First-principles data

TASK gives interstitial H near the interface of SiO2 on Si0.75Ge0.25(110) strained to Si (0.3 Å into the Si0.75Ge0.25 from interface 1, bonded to 2 Si at charge +1, bonded to 1 Si at charge -1) (remark: one site in one model; a metastable level in HSE06; its rebonding leaves an atom further out short of a bond; the same calculation in HSE06 missed its lab check) a +1/0 trap level above the Si0.75Ge0.25 valence band edge of 0.60 eV and a 0/-1 trap level above the Si0.75Ge0.25 valence band edge of 0.05 eV.

r2SCAN gives interstitial O near the interface of HfO2/SiO2 on Si0.75Ge0.25(001) strained to Si (0.9 Å into the amorphous SiO2 from interface 1, the upper (001) face of Si0.75Ge0.25 against SiO2, bonded to 2 Si at charge 0, bonded to 2 Si at charge -2) (remark: one site in one model; a metastable level in HSE06; its rebonding leaves an atom further out short of a bond; the defect moves or rebonds away from this site; not converged with the cell's size; the same calculation in HSE06 missed its lab check) a 0/-1 trap level above the Si0.75Ge0.25 valence band edge of 0.43 eV.

TASK predicts that B on Si's site with added H near the interface of pseudomorphic Si0.75Ge0.25 on Si(001) (d_int = 0.7 Å (in Si0.75Ge0.25, from interface #1)) (remark: one site in one model; one charge is only metastable; the passivant doesn't stay bonded at the defect; the same calculation in HSE06 missed its lab check) has a 0/-1 trap level above the Si0.75Ge0.25 valence band edge of 1.73 eV and a 0/-2 trap level above the Si0.75Ge0.25 valence band edge of 1.05 eV.